When an O atom (neighbours Ga at 1.86 Å (which has 4 O), In at 2.04 Å (3 O), Zn at 2.06 Å (4 O); 2.55 Å from the defect) at an O vacancy holding one H (charge 0; as H on metal; the missing O was bonded to 2 In, 1 Ga and 1 Zn; nearest metals Ga at 1.8 Å, Zn at 1.8 Å, In at 2.3 Å, In at 3.5 Å and In at 3.6 Å) in non-crystalline InGaZnO₄ formed by cooling at 270 kelvin per picosecond is calculated with LAK on r²SCAN geometries (remark: not checked against measurements; a learned potential made the glass; this form is never the stable one in HSE06), the isotropic hyperfine interaction constant of the ¹⁷O nucleus is -47.3 MHz, the ¹⁷O hyperfine coupling Axx (smallest-magnitude principal value) is -30.8 MHz, the intermediate-magnitude principal value of the ¹⁷O hyperfine tensor is -31.1 MHz and the largest-magnitude principal component of the oxygen-17 hyperfine interaction is -79.9 MHz.